Calculations on Hf3V2 in P3m1 with DFT-PBEsol yield a density of 11.37 g/cm³, an average nearest-neighbor distance ⟨d$_{NN}$⟩ of 2.784 Å, a length of lattice vector a of 3.102 Å, a c of 22.33 Å and an average nearest-neighbor distance at the 12-coordinate V site of 2.910 Å.
Calculations on L10 GaTi ((001) in-plane biaxial strain of +1.6%) with SevenNet-0 (machine-learned potential) yield a minimum optical phonon frequency ω$_{min}$ at the Γ point (imaginary modes negative) of 159.0 1/cm.
With DFT-PBEsol, we obtain for LaCu$_{2}$AlO$_{4}$ (lanthanum copper aluminum oxide) in C2/m, No. 12 (P = 5 GPa) a volume of 13 A^3/atom.
With rev-vdW-DF2, we obtain for Pb$_{3}$GeSn$_{2}$ in P3m1, No. 156 a volume of 37 A^3/atom.
With DFT (LDA), we obtain for SnReSe$_{4}$ (tin rhenium selenide) in P$\bar{3}$m1, No. 164 a computed electronic band gap of 0.0 eV.
With r2SCAN+rVV10, we obtain for MoReSe$_{4}$ (molybdenum rhenium selenide) in P$\bar{6}$m2, No. 187 (remark: doubtful: it includes the strain energy of another functional's geometry) an E$_{f}$ of -0.4 eV/atom.
Calculations on ZrOS (zirconium oxysulfide) in F$\bar{4}$3m, No. 216 (in the CeOS lattice) with DFT-PBE yield an average nearest-neighbor distance ⟨d$_{NN}$⟩ of 2.646 Å and an average nearest-neighbor distance at the 8-coordinate Zr site of 2.646 Å.
With DFT-PBEsol, we obtain for Li$_{2}$GaAlO$_{4}$ (lithium gallium aluminum oxide) in C2/m, No. 12 (+3% biaxial (001) strain at constant perpendicular cell length) a computed direct band gap of 4.302 eV.
With PBE0@PBE, we obtain for normal spinel magnesium gallate ((001) in-plane biaxial strain of +3%) a computed direct band gap of 5.728 eV.
Calculations on Si5Ge2CSn2 in Imm2 with DFT-PBEsol yield a longest center-to-vertex distance in the Ge coordination polyhedron of 2.433 Å.
Calculations on NaLa2VO6 in C2/m with DFT-r2SCAN yield a maximum spin magnetic moment on a single atom of 0.000 μ_B.
With PW91, we obtain for HfZr$_{3}$N$_{4}$ (hafnium zirconium nitride) in P$\bar{3}$m1, No. 164 (P$\bar{3}$m1 ordering, 25% unlike pairs) a density of electronic states g(E) within roughly 0.4 eV on either side of the Fermi level of 0.275 states/eV per atom.
Calculations on Sn$_{2}$GePb in P$\bar{4}$m2, No. 115 with PET-MAD-S 1.6 (machine-learned potential) yield a volume of 34 A^3/atom.
With DFT-HSE06, we obtain for a two-dimensional (2D) nanosheet of W$_{2}$S$_{3}$Se (in-plane strain: -2%, biaxial) a computed electronic band gap of 2.4 eV.
Calculations on cubic MoBaO$_{3}$ with DFT-PBE yield a density of electronic states g(E) within roughly 0.2 eV on either side of the Fermi level of 0.398 states/eV per atom.
Calculations on hexagonal iron(II) telluride in P6$_{3}$/mmc, No. 194 with DFT-PBEsol (remark: without LO-TO splitting) yield a highest Γ-point phonon frequency of 204 1/cm.
With DFT-PBE, we obtain for Mn$_{2}$CoP (manganese cobalt phosphide) in I$\bar{4}$, No. 82 a maximum spin magnetic moment on a single atom of 2.920 μ_B.
Calculations on Pd$_{2}$TeSe in P$\bar{6}$m2, No. 187 with SevenNet-l3i5 (machine-learned potential) yield an E$_{f}$ of -0.1 eV/atom.
Calculations on tetragonal tin monoxide ((001) in-plane biaxial strain of -1.5%) with PBE+D3(BJ) yield a density of electronic states g(E) within roughly 0.2 eV on either side of the Fermi level of 0.055 states/eV per atom, an energy relative to the unstrained structure of 4.166 meV per atom and a mean in-plane stress (negative in compression) of -2.565 GPa.
With DFT-PBE, we obtain for SrHfO$_{3}$ (strontium hafnate) in Imma, No. 74 a volume of 14 A^3/atom.
Calculations on Mo$_{2}$S$_{2}$SeTe in P3m1, No. 156 ((0001) in-plane biaxial strain of -2.4%) with DFT-HSE06 yield a computed direct band gap of 1.093 eV.
With DFT-PBEsol, we obtain for AlAsO$_{4}$ (aluminum arsenate) in I$\bar{4}$, No. 82 (uniaxially strained by -2% along [001]) an energy relative to the unstrained structure of 0.765 meV per atom and an applied uniaxial stress (σ > 0 for tension) of -0.631 GPa.
With DFT-PBE, we obtain for YAlO$_{3}$ (yttrium orthoaluminate) in R$\bar{3}$c, No. 167 (in the YCrO$_{3}$ lattice) an average nearest-neighbor distance ⟨d$_{NN}$⟩ of 2.024 Å and an average nearest-neighbor distance at the 6-coordinate Al site of 1.960 Å.
Calculations on In2GaAlP2As2 in Pm (+1.2% biaxial strain in the (010) plane) with DFT-PBE yield a computed direct band gap of 0.282 eV.